When a substitutional I impurity at the S site (site 2 of 6) in Sc$_2$S$_3$ (space group P-1, No. 2) (1-in-24 replacement) is calculated with HSE06, the calculated maximum gap around the Fermi energy is 2.122 eV and the calculated electronic gap between occupied and empty levels is 0.000 eV. In experiments on undoped Sc2S3 (Fddd), the band gap is 2.8 eV.

When the (0001) face of Al$_3$Cr (space group P6$_3$/mmc, No. 194) (9.1 Å thick film) is calculated with r2SCAN, the magnetic moment per atom is 0.80 μB per atom.

We ran vdW-DF on TlNO$_2$ (space group P3$_1$21, No. 152) and found that its mean atomic volume is 18.7 A^3/atom.

When a neutral missing O atom (3-fold site) in ThNa$_2$Rb$_2$O$_4$ (space group C2/m, No. 12) (27 atoms per supercell) is calculated with r2SCAN, the mean outward NN displacement Δr around the defect is 0.081 Å and the maximum host-atom displacement is 0.132 Å.

We ran N12 on ordered CsLiCd$_{0.5}$Hg$_{0.5}$Se$_2$ (space group C222, No. 21) and found that its reciprocal of the direction-averaged inverse hole effective mass is 0.505 m_e, its polycrystalline shear modulus in the Voigt-Reuss-Hill approximation is 13.04 GPa, its E$_{Hill}$ is 32.60 GPa, its maximum zone-centre vibrational frequency of the computational cell is 326.3 cm-1, its mixing enthalpy with respect to I-4m2 CsLiHgSe$_2$ and I-4m2 CsLiCdSe$_2$ is 0.488 meV atom⁻¹ and its Poisson's ratio ν$_H$ in the Hill approximation is 0.250.

We ran PBEsol on a substitutional C impurity at the B site in ordered Sr$_{0.5}$Ca$_{0.5}$Pt$_4$B (space group P6/mmm, No. 191) (16.7% C-doped) and found that its electronic density of states near the Fermi level (within about 0.4 eV) is 0.484 states/eV per atom.

We ran HSE06 on a substitutional Co impurity at the Cr site in NiPt$_2$Cr (space group P4/mmm, No. 123) (1-in-8 replacement) (remark: doubtful: the cell isn't fully relaxed) and found that its electronic density of states near the Fermi level (within about 0.4 eV) is 0.444 states/eV per atom, its spin polarisation of the electronic states near the Fermi level is 17.92 %, its net magnetic moment of the simulation cell (spin only) is 36.84 μ_B and its maximum local spin moment is 3.513 μ_B.

When ZrSnO$_3$ (space group R-3, No. 148) is calculated with CAM-B3LYP, the calculated maximum gap around the Fermi energy is 5.923 eV and the calculated electronic gap between occupied and empty levels is 5.923 eV.

When ZnBa$_2$O$_2$Cl$_2$ (space group C2/m, No. 12) is calculated with HISS, the calculated maximum gap around the Fermi energy is 6.304 eV and the calculated electronic gap between occupied and empty levels is 6.304 eV.

When Ru$_4$V$_3$Sc (space group P4/mmm, No. 123) is calculated with r2SCAN, the electronic density of states near the Fermi level (within about 0.4 eV) is 1.152 states/eV per atom.

We ran MS1 on the (001) face of PtCo (space group P4/nmm, No. 129) (14.4 Å thick film) and found that its magnetic moment per atom is 1.17 μB per atom.

When a neutral missing Ga atom (site 5 of 6) in ordered GaP$_{0.5}$Sb$_{0.5}$ (space group P1, No. 1) (24-atom supercell, elemental reference states) is calculated with r2SCAN (remark: doubtful), the E$_{form}$ is 2.72 eV.

When Cl substituting for Se in Li3TaSSe3 (space group R3m) (1 in 12) is calculated with HSE06, the calculated maximum gap around the Fermi energy is 2.148 eV, the calculated electronic gap between occupied and empty levels is 1.418 eV, the net magnetic moment of the simulation cell (spin only) is 1 μ_B and the maximum local spin moment is 0.470 μ_B.

We ran r2SCAN+D3(BJ) on a substitutional Br impurity at the S site (site 3 of 5) in Sn$_3$Zr$_2$S$_5$Se$_5$ (space group P3m1, No. 156) (1-in-15 replacement) and found that its energy of substitution is 0.12 eV.

When the (100) face of HgP$_2$ (space group Pna2$_1$, No. 33) (4.9 Å thick film) is calculated with HSE06, the calculated band-gap energy is 1.83 eV.

When a neutral missing Br atom in PdSe$_6$Br$_2$ (space group P-1, No. 2) (27 atoms per supercell) is calculated with rVV10, the net magnetic moment of the simulation cell (spin only) is 1 μ_B and the maximum local spin moment is 0.404 μ_B.

We ran r2SCAN on a substitutional In impurity at the Au site in ZnAu$_2$Pt (space group P4/mmm, No. 123) (1-in-16 replacement) and found that its electronic density of states near the Fermi level (within about 0.4 eV) is 0.204 states/eV per atom.

When the (001) surface of YBiO4 (space group P2/c) (10.9 Å film) is calculated with HSE06, the calculated band-gap energy is 2.70 eV.

We ran r2SCAN on a substitutional Ge impurity at the As site in PdRuAs (space group F-43m, No. 216) (1-in-16 replacement) and found that its energy of substitution is 0.10 eV.

We ran MACE-MPA-0 (machine-learned potential) on the (10-11) face of Ni$_6$Fe (space group R-3, No. 148) (4.1 Å thick film) and found that its γ$_{surf}$ is 2.42 J/m2.

We ran PBEsol on neutral interstitial N in Ga$_9$Co$_2$Ba (space group P6/mmm, No. 191) (24 atoms per supercell) and found that its electronic density of states near the Fermi level (within about 0.4 eV) is 0.271 states/eV per atom.

We ran PBEsol on a neutral Zr vacancy in ZrFeZn4 (space group F-43m) (24-atom cell, from the pure elements) and found that its E$_{form}$ is 2.73 eV.

We ran PET-OMat-S (machine-learned potential) on a substitutional Ti impurity at the Nb site in CrSi2-type NbGe$_2$ (1-in-9 replacement) and found that its energy of substitution is -0.25 eV.

We ran HSE06 on the (010) face of Mg$_2$SrO$_3$ (space group Immm, No. 71) (8.3 Å thick film) and found that its mean NN distance is 2.087 Å, its film thickness (nucleus to nucleus) is 6.350 Å and its minimum interatomic distance is 1.963 Å.

We ran LDA on the (101) face of Mg$_3$Ba$_4$ (space group I4/mmm, No. 139) (12.5 Å thick film) and found that its WF is 1.41 eV.

We ran PBEsol on Zn substituting for In in InGa3N2Sb2 (space group C2) (1 in 4) and found that its energy of substitution is 0.19 eV.

When a neutral missing Mg atom (site 3 of 3) in Ir$_4$ZrMg$_3$ (space group P4/mmm, No. 123) (32 atoms per supercell) is calculated with r2SCAN, the electronic density of states near the Fermi level (within about 0.4 eV) is 0.445 states/eV per atom.

We ran TM on a substitutional Mn impurity at the Cu site (site 1 of 3) in Cu$_3$AgCo$_3$ (space group P6$_3$mc, No. 186) (5.56% Mn-doped) and found that its electronic density of states near the Fermi level (within about 0.4 eV) is 0.614 states/eV per atom, its spin polarisation of the electronic states near the Fermi level is -47.19 % and its maximum local spin moment is 3.335 μ_B.

We ran r2SCAN+SOC on a substitutional Si impurity at the Sn site (site 3 of 3) in Sn$_7$Ru$_5$ (space group I4mm, No. 107) (1-in-21 replacement) (remark: doubtful: it includes the strain energy of another functional's geometry) and found that its energy of substitution is -0.08 eV.

We ran PBEsol on a neutral missing Te atom in La$_2$TeH$_4$ (space group R-3m, No. 166) (49-atom supercell, elemental reference states) and found that its E$_{form}$ is 3.65 eV.

We ran LDA+U on BaNiO3 (space group P63mc, #186) and found that its calculated maximum gap around the Fermi energy is 1.389 eV and its calculated electronic gap between occupied and empty levels is 1.389 eV.

We ran r2SCAN on D019 Co$_3$W (space group P6$_3$/mmc, No. 194) and found that its magnetic moment per atom is 0.43 μB per atom.